First-principles data

crystal, case, method, remark, Fermi contact term of the ¹H hyperfine interaction [MHz], weakest principal hyperfine coupling to the hydrogen-1 nucleus [MHz], principal ¹H hyperfine coupling constant of intermediate magnitude [MHz], largest-magnitude principal value of the ¹H hyperfine tensor [MHz]
amorphous InGaZnO₄, "H atom (neighbours Zn at 1.71 Å (which has 3 O), Zn at 2.00 Å (5 O); nearest O at 2.22 and 2.42 Å) with the most spin in its sphere at interstitial H (charge 0; as H on metal; nearest metals Zn at 1.7 Å, Zn at 2.0 Å, Ga at 2.7 Å, Zn at 2.9 Å and In at 3.2 Å)", LAK on r2SCAN geometries, a learned potential made the glass; this form is never the stable one in HSE06, 881, 877, 880, 885